At the ωB97X-D3(BJ) level, gaseous MgCl(NEtMe)⁺ (doublet, cation of: chloro(ethylmethylamido)magnesium) shows a Hirshfeld charge on the Mg atom of 0.75 e, a Hirshfeld charge on the Cl atom of -0.30 e, a Hirshfeld charge on the ethylmethylamido ligand of 0.55 e, a Hirshfeld spin population on the Mg atom of 0.03, a Hirshfeld spin population on the Cl atom of 0.00 and a Hirshfeld spin population on the ethylmethylamido ligand of 0.96.
At the optB88-vdW//rev-vdW-DF2 level, the reaction WO2Cl2* + H* → WO2Cl* + HCl* on Si-terminated tetragonal WSi2(112) precovered with 7.2 H per nm² (1.24 nm² cell) (remark: the same calculation in rev-vdW-DF2 missed its lab check on clean surfaces' barriers; the layer rearranges into a higher form than its reference, and a lower one may exist) shows an activation barrier from the separately adsorbed reactants of 1.76 eV and an energy of the transition state less that on the clean surface, both relative to the gas of 0.47 eV.
At the r2SCAN meta-GGA level, an O atom (bonded to 1 In and 4 Zn; 2.72 Å from the defect) at an O vacancy (charge 0; the missing O was bonded to 3 Zn; nearest metals Zn at 1.5 Å, Zn at 1.7 Å, Zn at 1.7 Å, Zn at 2.9 Å and Zn at 3.2 Å) in In-Zn-O in the amorphous phase (In:Zn at. ratio 1:2) (remark: not checked against measurements; a learned potential made the glass; with the core hole its sign may differ) shows an initial-state O 1s binding-energy shift (relative to its element's mean in the defect-free film) of 0.07 eV and an initial-state O 1s binding-energy shift (relative to the same atom without the defect) of 0.09 eV.
According to DFT-LDA, layered hexagonal AlN alloyed with Be and Zr (12.5% and 12.5% of the cation sublattice, respectively), flat layers imposed (relaxed lattice parameters and positions (zero stress), one Al₃₆Be₆Zr₆N₄₈ SQS, no configurational averaging) (remark: not checked against measurements) has an energy relative to the wurtzite phase of 137.7 meV per formula unit.